Computed values

crystal, symmetry, system, method, result
ScGa2AlN4, P-42m, "Si substituting for Ga, 1 in 8", PET-OMat-S+D3(BJ) (machine-learned potential), substitution energy -1.51 eV
NbPO5, P4/nmm, -, MACE-MPA-0 (machine-learned potential), formation energy -2.60 eV per atom